Computed values

[r2SCAN meta-GGA] KLi2AlF6 (C2/m): formation energy = -3.5 eV/atom